DFT results

Within DFT (PBEsol), Sr₄As₂O (I4/mmm) is found to have a computed widest gap near the Fermi level of 1.069 eV and a computed gap between filled and empty levels of 1.069 eV.